Simulation summary

- isolated neutral N–Na atom pair, lowest potential curve found, separated-atom asymptote set to zero: scalar-relativistic r2SCAN (remark: not checked against measurements) interaction energy ΔE$_{int}$ at 0.3 Å 844.8 eV, interaction energy ΔE$_{int}$ at 0.35 Å 591.6 eV, interaction energy ΔE$_{int}$ at 0.4 Å 420.3 eV, interaction energy ΔE$_{int}$ at 0.45 Å 303.1 eV, interaction energy ΔE$_{int}$ at 0.5 Å 221.4 eV, interaction energy ΔE$_{int}$ at 0.6 Å 123.5 eV
- fcc Al(111) with 0.25 ML of Al adatoms on random lattice sites, averaged over 2 configurations, surface cell area 111 Å²: r²SCAN (remark: not checked against measurements) k∥-conserving fraction of electron reflection 0.43, proportion of electrons scattered into another band on reflection 0.08
- cyclo[C(CH3)N(CH3)SiN(CH3)] adsorbed on Ir(111): optB88-vdW//rev-vdW-DF2 (remark: the same calculation in rev-vdW-DF2 missed its lab check) formation energy (gas-phase reference states: CH$_4$, NH$_3$, SiH$_4$, H$_2$) 1.58 eV
- heavily doped InGaZnO$_4$ (R3m) in which 3.1×10²¹ germanium atoms per cm³ replace 25% of the indium atoms, crystalline, Ga and Zn in distinct layers, ordered neutral dopants, lattice constants fixed at pristine r2SCAN values, SOC neglected: TASK on r2SCAN geometries (remark: not checked against measurements) electron–dopant scattering potential (rms matrix element × cell volume) for states 1.12 Å⁻¹ apart and 2.69 eV from the band edge 27 eV Å³
- gas-phase dissociative ionization e⁻ + BMeBr → BBr⁺ + CH3 + 2 e⁻: ωB97M-V//ωB97X-D3(BJ) (remark: not checked against measurements) thermodynamic threshold (T = 0 K) 12.49 eV
- amorphous HfO$_2$ with 6.7 OH/nm², reaction O-H* + MoO2Cl2 → O-MoO2Cl* + HCl at a full inhibitor layer of butylphosphonic acid (bound by BuPO3H2 + OH* → PC4H10O3* + H2O; 3.3 per nm²), less one molecule per cell,, 1.19 nm² slab cell, gas phase at 10 Pa: transition-state theory on r2SCAN+rVV10 (remark: not checked against measurements; one patch of a glass that a learned potential made; with estimated vibrations) lg(r$_{net}$ / s⁻¹) per site, competing pathways excluded, T = 250 °C 1.5, lg(r$_{net}$ / s⁻¹) per site, competing pathways excluded, T = 400 °C 0.9, lg(r$_{net}$ / s⁻¹) per site, competing pathways excluded, T = 550 °C 0.6
- clean Si(001)-2×1 at an in-plane strain of +3.0%, reaction SiH2Cl2(g) → SiH2Cl* + Cl* (dissociative adsorption; the two halves go to facing atoms of two dimer rows) at whichever two nearby dimer atoms give the lowest path (bare Si and bare Si), lateral cell area of 2.51 nm²: transition-state theory on HSE06-D3(BJ)//r2SCAN+rVV10 (remark: r2SCAN+rVV10 missed its lab check on barriers; a bare dimer is flat rather than buckled in some state; a barrierless path may exist; its electronic state is in doubt; on this stretched face a flat dimer may be lower) log10 of the number of barrier crossings per second per free site from the gas at 1 Torr, 600 °C 4.4, log10 of the number of barrier crossings per second per free site from the gas at 1 Torr, 800 °C 4.0, log10 of the number of barrier crossings per second per free site from the gas at 1 Torr, 1000 °C 3.7
- product complex of the gas-phase reaction Ru(dmpd)2 + Si(NH2)4 → Ru(NHSi(NH2)3)(dmpd) + Hdmpd, singlet; second reactant: a molecular model of an amino group; surface modeled: silicon nitride; Hdmpd: 2,4-dimethyl-1,3-pentadiene, dmpd: 2,4-dimethylpentadienyl: PW6B95-D3(BJ)//ωB97X-D3(BJ) (remark: not checked against measurements) relative enthalpy at 298 K (vs. separated reactants) 65.0 kJ/mol